1. tetragonal Pt$_{8}$Bi$_{2}$Te (space group P4/mmm): LDA DOS near E$_{F}$ (about ±0.4 eV) 0.432 states/eV per atom
2. ZrTi3S8 (space group C222), -0.5% biaxial strain in the (001) plane: PBE DOS near E$_{F}$ (about ±0.4 eV) 0.213 states/eV per atom, strain energy 0.338 meV/atom, average of the two in-plane principal stresses (tension taken as positive) -0.357 GPa
3. MoV3O8 (space group C2/m), +1.5% biaxial strain in the (001) plane, other dimensions held: r2SCAN DOS near E$_{F}$ (about ±0.4 eV) 0.424 states/eV per atom, degree of spin polarisation around E$_{F}$ 95.89 %, maximum local spin moment 1.260 μB, average of the two in-plane principal stresses (tension taken as positive) 7.437 GPa
4. Mo3ReS8 (space group Imm2), -1% equibiaxial strain in (010): rev-vdW-DF2 DOS near E$_{F}$ (about ±0.4 eV) 0.243 states/eV per atom, strain energy 2.649 meV/atom, average of the two in-plane principal stresses (tension taken as positive) -2.295 GPa